DFT results

| Formula | Symmetry | Case | Theory | Remark | Result |
|---|---|---|---|---|---|
| a 3-atom Pt cluster on bare Ge(100), with buckled dimers (p(2×2)) | - | lowest form found, including any reaction with the surface | PBEsol | the same calculation in r2SCAN+rVV10 missed its lab check; an atom lies within the surface; it reacts with the surface, and a lower structure may well be missing | energy per atom to break the cluster up completely into isolated adatoms on the surface 0.09 eV |
| amorphous InZnO_x (In/Zn = 2/1) | - | In atom (bonded to 6 O; 3.83 Å from the defect) at an O vacancy (charge +2; the missing O was bonded to 1 In and 3 Zn; nearest metals Zn at 1.9 Å, Zn at 2.3 Å, Zn at 2.4 Å, In at 2.5 Å and In at 3.3 Å) | r²SCAN | not checked against measurements; a learned potential made the glass; without the cell's charged background, about 0.2 eV higher per unit of positive charge; with the core hole its sign may differ | initial-state In 1s core-level binding energy shift relative to the In average in the defect-free film 0.66 eV; initial-state contribution to the In 1s binding energy shift, referenced to the same atom with no defect present 0.30 eV |
| diamond cubic Si | Fd-3m | Si self-interstitial, net spin 0 μB at charge 0 and 1 μB at charge -1 | HISS + one-dimensional multiphonon theory with HSE06 coupling | such values missed their lab check badly, and real capture can be far faster | direct NMP electron capture cross section, 300 K, charge state 0 1.7e-14 cm² |
| fluorinated bixbyite Y2O3(111), with 3.1 F per nm² | - | reaction Y* + 3 F* + 3 SiI4(g) → Y vacancy + YI3(g) + 3 SiFI3(g) at a top Y atom (originally bonded to 3 O and 3 F), 1.94 nm² cell | RPBE//r2SCAN+rVV10 | r2SCAN+rVV10 missed its lab check on which materials etch | overall reaction energy per removed atom 5.13 eV |
| the reaction SiH4* → SiH3* + H* on Si-terminated CoSi2(111) precovered with 6.3 CH2CHCH2 per nm² | - | 1.12 nm² cell | RPBE//rev-vdW-DF2 | not checked against measurements; the surface itself rearranges; the layer rearranges into a higher form than its reference, and a lower one may exist; the search may have missed a lower arrangement of the layer | ΔE_rxn (species adsorbed separately) 0.85 eV |
| upward diffusion of subsurface fluorine at the Si/Ti-terminated (0001) facet of Ti₅Si₃ | - | the most weakly bound atom of an adsorbed layer of 10.4 F atoms/nm² (5 per cell), with the others left on the surface, from its most stable site up to 2.15 Å deep to that on the surface | r2SCAN+rVV10 + harmonic transition-state theory on rescaled rev-vdW-DF2 geometries and vibrations | not checked against measurements; the slab may have a lower magnetic state | base-10 logarithm of the rate constant in s⁻¹ at 200 °C -14.6; base-10 logarithm of the rate constant in s⁻¹ at 300 °C -9.8; base-10 logarithm of the rate constant in s⁻¹ at 400 °C -6.5 |
| Al4Sb3As | P-43m | interstitial Au, an ordered alloy, in the growth that favours it most, with chemical potentials relative to the elements of -0.42 eV for Au | r2SCAN+rVV10 with HSE06 band edges | a lower state may be missing; the defect may not keep this charge in a larger cell; not checked against measurements | charge-state +2 formation energy (EF at the VB maximum) 1.79 eV |
| step SiH₄* + F* → SiH₃* + HF* on Si-terminated NbSi₂(10-12) at a pre-existing F coverage of 16.3 per nm² | - | 1.53 nm² cell | harmonic transition-state theory on r2SCAN+rVV10//rev-vdW-DF2 | the same calculation in rev-vdW-DF2 missed its lab check on clean surfaces' barriers; the surface itself rearranges; the layer rearranges into a higher form than its reference, and a lower one may exist; the layer has a lower arrangement that the search missed; may include a further rebuilding of the surface; only an estimate, as no saddle converged | log10 of the reverse rate constant in s⁻¹ at 300 °C, per site at unit coverages 1.2 |